Calculated properties

| Formula | Symmetry | System | Method | Remark | Result |
|---|---|---|---|---|---|
| WC | P-6m2 | WC-type structure, in tension along [2-1-13], other stresses relaxed | r²SCAN | - | W-C bond length (most elongated bond of this type) under a tensile strain of 12.5% 2.433 Å |
| orthorhombic Sb2Se3 | No. 62 | H_i | r2SCAN+rVV10 with HSE06 band edges | a lower state may be missing | trap level E_t − E_v (+1/-1) 0.96 eV; trap depth E_c − E_t (+1/-1) 0.46 eV |
| α-cristobalite SiO2(101) with 4.9 single silanols per nm² | - | band of the O-H stretch of hydrogen-bonded OH bonded to Si (one mode per cell) at the reacting site after the step Ta-O-H* + HfCl4 → Ta-O-HfCl3* + HCl (earlier: TaCl5 binds at O-H and loses Cl as HCl, then H2O replaces the grafted group's Cl with OH, releasing HCl (four times)), 1.6 nm² cell | rev-vdW-DF2 | not checked against measurements; the product may have lower forms | out-of-plane IR intensity per cell 210 km/mol |
| gaseous AlCl3(C2H4) | - | name: trichloro(ethylene)aluminium | binary-encounter-Bethe (BEB) theory on G0W0 levels//ωB97X-D3(BJ) | not checked against measurements | electron energy at the ionization cross section maximum 68 eV |